DFT results

We ran HSE06 on r2SCAN geometries on a Zn atom (bonded to 4 O at 1.93 to 2.07 Å) in indium zinc oxide (amorphous, 1 In per 3 Zn) (defect-free, melt-quenched sample 5) (remark: such values missed their lab check; a learned potential made the glass) and found that its quadrupole coupling C_Q of ⁶⁷Zn is 21.4 MHz.